Computed values

Ca on Al's site next to Ge on Al's site in wurtzite AlN [P63mc] (charge -1, spin 1/2, about C1 symmetry, nucleus: Al with 4 N at 1.83 to 1.90 Å, 3.27 Å from the atom with the most spin) was studied in HSE06 hybrid DFT (remark: this charge is never the stable one), where its quadrupole coupling eQVzz/h of ²⁷Al equals -4.23 MHz, its field-gradient asymmetry η equals 0.24, its net spin on the atom (in its Voronoi cell) equals 0.016 electrons, its net s spin on the atom (in its PAW sphere) equals 0.003 electrons, its net p spin on the atom (in its PAW sphere) equals 0.005 electrons and its net d spin on the atom (in its PAW sphere) equals 0.002 electrons.